Simulation summary

## AlN (aluminum nitride), complex formed by Mg replacing Al and Mg replacing Al (Mg_Al–Mg_Al), charge -1, spin 1/2, about Cs symmetry, nucleus: Al with 4 N at 1.85 to 1.90 Å, 2.95 Å from the atom with the most spin
r2SCAN on HSE06 geometries results
remark: the isotropic part lacks core polarization
²⁷Al isotropic hyperfine coupling constant: 2.12 MHz
b(²⁷Al) = (A∥ − A_iso)/2: 0.35 MHz

## α-alumina, Mn replacing Al (Mn_Al), charge +1, spin 3/2, about C3 symmetry, nucleus: Al with 6 O at 1.85 to 1.97 Å, 3.49 Å from the atom with the most spin, mean of 3 alike
PBEsol on HSE06 geometries results
remark: the isotropic part lacks core polarization
²⁷Al isotropic hyperfine coupling constant: 1.15 MHz
b(²⁷Al) = (A∥ − A_iso)/2: 0.54 MHz